Computed values

At the DFT (r2SCAN) level, NdRu2B2 (Fddd) shows a shear modulus G of 60 GPa and an E-modulus of 163 GPa.